DFT results

DFT (PBEsol) run on SnSi2CGe2 (space group P3m1) finished: lattice constant a = 3.798 Å, lattice constant c = 9.349 Å